Crystal & Space group & Theory & Result & observed \\
\hline
monoclinic CaRuF$_5$ & P2$_1$/c & DFT (r2SCAN) & gap slope with pressure 7.2 meV/GPa; calculated gap slope with log volume -0.36 eV; calculated least direct gap slope with log volume -0.08 eV; log moment slope with log volume 0.01; hydrostatic bulk modulus 50.2 GPa & - \\
triclinic Cu$_2$Ti$_3$W(PO$_4$)$_6$ & P1 & r2SCAN+U & sizes of spin moments (with spin-orbit coupling, W) 0.91 μB; net spin moment (with spin-orbit coupling) 1.96 μB per formula unit & - \\
triclinic WCl$_4$ & P-1 & r2SCAN+U+rVV10 & shear modulus 9.9 GPa; Young's modulus 25.2 GPa; Poisson ratio 0.27; density 4.39 g/cm³; hydrostatic bulk modulus 16.7 GPa; universal anisotropy index 1.3 & WCl4 (C2/m): density 4.62 g/cm³ (288 to 298 K) \\
orthorhombic Mg$_3$CuZn$_2$ & Cmmm & DFT (r2SCAN) & nearest neighbours (Mg–Cu) 2.70 Å; nearest neighbours (Mg–Zn) 2.79 Å & - \\
orthorhombic YNbPt$_2$Sn$_2$ & Pmn2$_1$ & DFT (r2SCAN) & electron density of states mass 1.3 m_e; effective density of conduction states at 300 K 3.6e+19 per cm³; distance to the next conduction band 0.00 eV; hole mass 0.93 m_e; hole density of states mass 1.3 m_e; effective density of valence states at 300 K 3.7e+19 per cm³ & - \\
Sc2MnGa8 & P4/mmm & DFT (r2SCAN) & mean Bader basin volume (Sc) 11.2 Å³; mean Bader basin volume (Mn) 13.0 Å³; mean Bader basin volume (Ga) 18.6 Å³ & - \\
K6H2I3Br & C2/m & r2SCAN+rVV10 & energy of formation -1.23 eV per atom & - \\
tetragonal SrNiSiN & P4/nmm & DFT (r2SCAN) & reflectance (450 nm) 26 %; reflectance (550 nm) 35 %; reflectance (633 nm) 35 %; reflectance (650 nm) 36 % & - \\